DFT results

## TlPbBiF6 (space group P3m1)
HSE06 hybrid DFT results
computed minimum direct band gap: 4.76 eV